Al(CH₃)₂Cl* dissociation to Al(CH₃)₂* + Cl* at the (100) surface of rhodium by r²SCAN+rVV10//rev-vdW-DF2 (remark: the same calculation in rev-vdW-DF2 missed its lab check; it probably has a faster way to split) → transition-state energy relative to the adsorbed reactant 0.23 eV, ETS − E(gas-phase reactant) -2.49 eV
reaction Sc(MeCp)3* → Sc(cyclo[C(CH2)CHCHCHCH])(MeCp)2* + H* on Al/Sc-terminated Al3Sc(111) precovered with 15.3 Al per nm², in-plane cell area 2.03 nm² by RPBE//rev-vdW-DF2 (remark: the surface itself rearranges) → transition-state energy relative to the adsorbed reactant 1.19 eV, ETS − E(gas-phase reactant) 1.20 eV
surface reaction HI(ads) → H(ads) + I(ads) on tetragonal WSi₂(112) (Si-terminated, Cl precoverage 4.8 nm⁻²), in-plane cell area 1.24 nm² by rev-vdW-DF2 (remark: this method missed its lab check on clean surfaces' barriers) → transition-state energy relative to the adsorbed reactant 0.34 eV, coverage-induced shift of the transition-state energy from its clean-surface value, both relative to the gas phase 0.50 eV
dissociation of adsorbed SiH₂Cl₂ into adsorbed SiH₂Cl and Cl on PF₃-precovered Co/Si-terminated CoSi(100) (4.3 PF₃/nm²), in-plane cell area 1.17 nm² by rev-vdW-DF2 (remark: this method missed its lab check on clean surfaces' barriers; the barrier may be too low, as DFT didn't follow the whole path) → transition-state energy relative to the adsorbed reactant 0.78 eV, transition-state energy relative to the separately adsorbed products 1.10 eV, ETS − E(gas-phase reactant) -0.10 eV, coverage-induced shift of the transition-state energy from its clean-surface value, both relative to the gas phase 1.14 eV
dissociation of adsorbed (CH₃)₃CNH₂ into adsorbed CH₃C(CH₂)(CH₃)NH₂ and H on the Ir(111) surface precovered with 1.9 MeCp ligands per nm², in-plane cell area 1.61 nm² by RPBE//rev-vdW-DF2 (remark: the reactant is unbound in this method, so this means little) → transition-state energy relative to the adsorbed reactant 1.19 eV
AlCl₂–Cl bond-breaking step AlCl₃* → AlCl₂* + Cl* on Al-terminated Al₃Ti(110) with 8.6 CH₃ nm⁻² preadsorbed, in-plane cell area 1.4 nm² by optB88-vdW//rev-vdW-DF2 (remark: the same calculation in rev-vdW-DF2 missed its lab check on clean surfaces' barriers; the surface itself rearranges; the layer rearranges into a lower form than its reference; an adsorbed state may be short-lived; the layer has a lower arrangement that the search missed; the barrier may be far too high, as the path may not begin at the reactant's lowest pose; counts from the reactant's rearranged layer; the top may be too high, as its layer is in a higher form than the reactant's; the layer is metastable; only an estimate, as no saddle converged) → transition-state energy relative to the adsorbed reactant 2.35 eV
SiH₃N(CH₃)₂* → N(CH₃)₂* + SiH₃* on the (111) face of NiSi, Ni/Si-terminated, with 1.9 Cp nm⁻² preadsorbed, in-plane cell area 1.54 nm² by r²SCAN+rVV10//rev-vdW-DF2 (remark: the same calculation in rev-vdW-DF2 missed its lab check on clean surfaces' barriers; an adsorbed state may be short-lived; a lower path, on which other bonds change too, may exist) → transition-state energy relative to the adsorbed reactant 0.38 eV
reaction Ru(EtCp)(dmpd)* → Ru(EtCp)* + dmpd* on Ru(10-15), dmpd: 2,4-dimethylpentadienyl by r²SCAN+rVV10//rev-vdW-DF2 (remark: the same calculation in rev-vdW-DF2 missed its lab check) → transition-state energy relative to the adsorbed reactant 0.23 eV